Simulation summary

Task: estimate the transition-state theory on rev-vdW-DF2//r2SCAN+rVV10 result for the reaction HfCl4 → HfCl3* + Cl* at a full inhibitor layer of butyltrihydroxysilane (bound by Si(nBu)(OH)3 → SiC4H11O3* + ½ H2; 5.1 per nm²) on bare Ru(0001) (1.57 nm² cell, gas at 10 Pa) (remark: not checked against measurements; from a constrained structure, not a true saddle; the inhibitors move aside, over an unknown barrier; the top may be a constrained point on the way into the layer; the top of the way in, as none of the reaction's own was located; with estimated vibrations).
Answer: Arrhenius Ea of the reaction from the adsorbed state at 250 °C 0.71 eV, log10(k/s⁻¹) from the adsorbed state at 250 °C 5.6, decadic logarithm of the reverse reaction rate constant, k in s⁻¹, at 250 °C 7.3 and log10 of the forward turnover frequency in s⁻¹ at 250 °C, neglecting the reverse reaction -4.8

Task: estimate the transition-state theory on optB88-vdW//r2SCAN+rVV10 result for the reaction [C4H9S]* + HfCl4 → Cl* + [C4H9S]HfCl3 at a full inhibitor layer of butanethiol (bound by BuSH → C4H9S* + ½ H2; 5.9 per nm²), less one molecule per cell, on bare Cu(100) (1.01 nm² cell, gas at 10 Pa) (remark: not checked against measurements; from a constrained structure, not a true saddle; the reference layer relaxed to a lower form; the top may be a constrained point on the way into the layer; with estimated vibrations).
Answer: Arrhenius Ea of the reaction from the adsorbed state at 250 °C 0.87 eV, log10(k/s⁻¹) from the adsorbed state at 250 °C 4.9, decadic logarithm of the reverse reaction rate constant, k in s⁻¹, at 250 °C 6.7 and log10 of the reaction probability per surface collision at 250 °C -7.0

Q: What does transition-state theory on rev-vdW-DF2//r2SCAN+rVV10 give for the reaction Hf(MeCp)2Me2 → C14H19Hf* + H* (by C-H scission; Hf(MeCp)2Me2 = dimethylbis(methylcyclopentadienyl)hafnium) at a full inhibitor layer of acetic acid (bound by AcOH → C2H3O2* + ½ H2; 7.4 per nm²) on bare W(110) surface (1.48 nm² supercell, gas pressure 10 Pa) (remark: not checked against measurements; from a constrained structure, not a true saddle; its electronic state is in doubt; the inhibitors move aside, over an unknown barrier; with estimated vibrations)?
A: The Arrhenius Ea of the reaction from the adsorbed state at 250 °C is 4.66 eV and the log10(k/s⁻¹) from the adsorbed state at 250 °C is -33.6.

Task: estimate the transition-state theory on r2SCAN+rVV10 result for the reaction [C8H17O3P]H* + HfCl4 → [C8H17O3P]HfCl3* + HCl at a full inhibitor layer of octylphosphonic acid (bound by OctPO3H2 + OH* → PC8H18O3* + H2O; 4.1 per nm²), less one molecule per cell, on amorphous SiO2 film surface with an areal OH density of 4.1/nm² (1.45 nm² supercell, gas pressure 10 Pa) (remark: not checked against measurements; a higher saddle may lie on the way; from a constrained structure, not a true saddle; one patch of a glass that a learned potential made; the products lie above the transition state; the reference layer relaxed to a lower form; the slab has a lower form; with estimated vibrations).
Answer: Arrhenius Ea of the reaction from the adsorbed state at 250 °C 0.27 eV, log10 of the prefactor of the reaction from the adsorbed state in s⁻¹ at 250 °C 12.3, log10(k/s⁻¹) from the adsorbed state at 250 °C 9.8 and log10 of the reaction probability per surface collision at 250 °C -1.5

Q: What does transition-state theory on rev-vdW-DF2//r2SCAN+rVV10 give for the reaction O-H* + Ru(tmm)(CO)3 → O-Ru(CO)3(tmm·H)* (Ru(tmm)(CO)3 = tricarbonyl(trimethylenemethane)ruthenium) at a full inhibitor layer of (dimethylamino)trimethylsilane (bound by SiMe3(NMe2) + H* → SiC3H9* + C2H7N; 2.3 per nm²), less one molecule per cell, on hydroxylated rutile SnO2(110), with 4.7 terminal OH and 4.7 bridging OH per nm² (1.29 nm² supercell, gas pressure 10 Pa) (remark: not checked against measurements; sensitive to the slab's thickness; with estimated vibrations)?
A: The Arrhenius Ea of the reaction from the adsorbed state at 250 °C is 1.26 eV, the log10(k/s⁻¹) from the adsorbed state at 250 °C is 0.6, the decadic logarithm of the reverse reaction rate constant, k in s⁻¹, at 250 °C is 3.2 and the log10 of the forward turnover frequency in s⁻¹ at 250 °C, neglecting the reverse reaction is -8.2.

Q: What does transition-state theory on optB88-vdW//r2SCAN+rVV10 give for the reaction [C4H9S]* + Ru(tmm)(CO)3 → [C4H9S]Ru(tmm)(CO)2* + CO (Ru(tmm)(CO)3 = tricarbonyl(trimethylenemethane)ruthenium) at a full inhibitor layer of butanethiol (bound by BuSH + OH* → C4H9S* + H2O; 4.1 per nm²) on amorphous MoO3 slab with a surface OH density of 4.1 per nm², modeling the native oxide on molybdenum (1.46 nm² supercell, gas pressure 10 Pa) (remark: not checked against measurements; from a constrained structure, not a true saddle; one patch of a glass that a learned potential made; with estimated vibrations)?
A: The Arrhenius Ea of the reaction from the adsorbed state at 250 °C is 2.31 eV, the log10(k/s⁻¹) from the adsorbed state at 250 °C is -8.3, the decadic logarithm of the reverse reaction rate constant, k in s⁻¹, at 250 °C is 5.4 and the log10 of the reaction probability per surface collision at 250 °C is -17.4.

Q: What does transition-state theory on rev-vdW-DF2//r2SCAN+rVV10 give for the reaction [C2H5S2]* + Ru(EtCp)2 → EtCp* + [C2H5S2]Ru(EtCp)* (Ru(EtCp)2 = bis(ethylcyclopentadienyl)ruthenium) at a full inhibitor layer of 1,2-ethanedithiol (bound by ethanedithiol → C2H5S2* + ½ H2; 3.4 per nm²), less one molecule per cell, on clean TiN (100) facet (1.78 nm² supercell, gas pressure 10 Pa) (remark: not checked against measurements; an unconfirmed saddle; other bonds change too; the reference layer relaxed to a lower form; with estimated vibrations)?
A: The Arrhenius Ea of the reaction from the adsorbed state at 250 °C is 2.12 eV, the log10(k/s⁻¹) from the adsorbed state at 250 °C is -6.9, the decadic logarithm of the reverse reaction rate constant, k in s⁻¹, at 250 °C is 4.1 and the log10 of the forward turnover frequency in s⁻¹ at 250 °C, neglecting the reverse reaction is -12.1.

Task: estimate the transition-state theory on rev-vdW-DF2//r2SCAN+rVV10 result for the reaction Ru(tmm)(CO)3 → Ru(tmm)(CO)2* + CO (Ru(tmm)(CO)3 = tricarbonyl(trimethylenemethane)ruthenium) at a full inhibitor layer of pinacolborane (bound by HBpin + H* → BC6H12O2* + H2; 1.7 per nm²), less one molecule per cell, on non-crystalline Si3N4 with 4.3 surface NH2 and 4.3 surface NH per square nanometer (1.16 nm² supercell, gas pressure 10 Pa) (remark: not checked against measurements; an unconfirmed saddle; its edge-sharing tetrahedra may be unusually reactive; one patch of a glass that a learned potential made; the slab has a lower form; with estimated vibrations).
Answer: Arrhenius Ea of the reaction from the adsorbed state at 250 °C 1.61 eV, log10(k/s⁻¹) from the adsorbed state at 250 °C -1.9, decadic logarithm of the reverse reaction rate constant, k in s⁻¹, at 250 °C 4.6 and log10 of the reaction probability per surface collision at 250 °C -14.2